Calculated properties

| crystal | space group | system | functional | remark | highest power factor over relaxation time (300 K) [×10¹⁰ W/(m K² s)] | highest power factor over relaxation time (600 K) [×10¹⁰ W/(m K² s)] | highest power factor over relaxation time (900 K) [×10¹⁰ W/(m K² s)] |
|---|---|---|---|---|---|---|---|
| Hf2Pt2AlSb | I-42d | holes | r2SCAN + SOC | The undoped crystal's own electrons and holes change the coefficient by 10 μV/K or more up to 10¹⁸ per cm³ at 900 K, and the second set's often at heavier doping and lower temperature too. Those values hang on the gap, and on giving electrons and holes the same relaxation time. HSE06 gives these bands a gap of 1.24 eV | 9.5 | 21 | 27 |